First-principles data

Calculations on triclinic LiCrVP2O8F2 (space group P1, no. 1) with r2SCAN+U yield a local magnetic moment on Cr of 2.40 Bohr magnetons and a local magnetic moment on V of 0.81 Bohr magnetons.
With DFT (r2SCAN), we obtain for orthorhombic AlY2La (space group Amm2, no. 38) a shortest La–La distance of 3.05 Å, a nearest-neighbour bond length d(Y–Al) of 3.22 Å and a shortest Y–Y distance of 3.27 Å.
With DFT (r2SCAN), we obtain for orthorhombic Ga3AcBaO7 (space group Cmm2, no. 35) an energy above the hull (EAH) of 0.0 meV atom⁻¹, an E_coh per atom of 5.51 eV per atom, a density of 6.12 g/cm³ and a formation enthalpy with spin-orbit coupling of -2.680 eV per atom.
With r2SCAN shifted to the HSE06 gap, we obtain for rhombohedral CsNF6 (space group R-3m, no. 166) an ordinary index n_o at 589 nm (E ⊥ c) of 1.53 and a refractive index n_c at 589 nm of 1.54.
With DFT (r2SCAN), we obtain for trigonal CdPdLi (space group P3m1, no. 156) an optical reflectivity R at 450 nm of 53 %, an optical reflectivity R at 550 nm of 60 %, an optical reflectivity R at 633 nm of 60 % and an optical reflectivity R at 650 nm of 61 %.
With DFT (r2SCAN), we obtain for hexagonal Mn4YB (space group P6/mmm, no. 191) an electronic DOS at the Fermi energy of 0.83 per eV per atom.
Calculations on tetragonal Ga2ZnIr4Sc (space group P4/mmm, no. 123) with DFT (r2SCAN) yield a Ga 4s PDOS per atom integrated over occupied states of 1.2, a centroid of the occupied Ga 4s PDOS (E_F = 0) of -7.98 eV, a Ga 4p PDOS per atom integrated over occupied states of 2.4 and a centroid of the occupied Ga 4p PDOS (E_F = 0) of -4.50 eV.
Calculations on orthorhombic In2Ti5Sc (space group Amm2, no. 38) with DFT (r2SCAN) yield an average spin moment per Sc atom including induced moments of 0.49 Bohr magnetons.
Calculations on BaNi2S3 (space group P41212) with DFT (r2SCAN) yield a calculated E_gap of 0.52 eV.
With DFT (r2SCAN), we obtain for tetragonal AlAgNi6 (space group P4/mmm, no. 123) an average volume per atom of 11.6 Å^3/atom.
With r2SCAN+U, we obtain for orthorhombic MnWO4 (manganese tungsten oxide) (space group Cmcm, no. 63) a m_e* (DOS) of 6.1 m_0, a 300 K effective density of conduction-band states N_C of 3.8e+20 cm^-3, a ΔE to next CB (same spin) of 0.00 eV, a hole effective mass of 12 m_0, a density-of-states mass m_d* for holes of 16 m_0 and a VB effective density of states at 300 K of 1.5e+21 cm^-3.
In the lab, BaSi2O5 (Pnma) shows a density of 3.73 g/cm³ (given as specific gravity). Calculations on low-barium disilicate with DFT (r2SCAN) yield a shear modulus of 36.3 GPa, a Young's modulus of elasticity of 90.1 GPa, a Poisson's ratio (μ) of 0.24, a density of 3.76 g/cm³, a bulk modulus of 56.9 GPa and an elastic anisotropy index Aᵁ of 0.29.